[PET-MAD-S 1.6 (machine-learned potential)] PtAu₂Cu₉ (0001) surface [P3̄m1], 12.8 Å thick film: γ_surf = 1.38 J m⁻²
[r2SCAN meta-GGA] Zr2Rh [I4/mcm]: cell volume per atom = 19.9 Å^3/atom
[r2SCAN+rVV10] TaSiC₂ [P6₃mc]: density of states within about 0.4 eV of the Fermi energy = 0.320 states/eV per atom
[WC] WSTe [P6₃mc], nanosheet, N = 2 layers (remark: doubtful): E_vac − E_CBM = 3.12 eV
[DFT (PBE)] hcp metallic silver (0001) surface, 4.7 Å thick film (remark: doubtful: it includes the strain energy of another functional's geometry): γ_surf = 0.65 J m⁻² [expt.: Ag (Fm-3m): mean surface energy = 1.14 J/m² (crystal-vapor)]
[DFT (PBEsol)] TiPt₃, slab cut parallel to the (111) plane, about 9 Å thick, with nickel in place of the outermost platinum: mean NN distance = 2.474 Å, thickness between the outermost atoms = 6.340 Å, nearest-neighbor distance between a substituted site and the rest of the film = 2.382 Å
[DFT (PBE)] alpha-trisilicon tetranitride [P31c], Ge(N) (site 2 of 4), sublattice concentration 1/16 (remark: doubtful): net spin magnetization integrated over the cell = 0.500 Bohr magnetons, max. atomic spin moment ms = 0.406 Bohr magnetons
[r2SCAN meta-GGA] ordered Sc₀.₅In₀.₅N (010) surface [Pmmn], 9.2 Å thick film: E_vac − E_CBM = 2.47 eV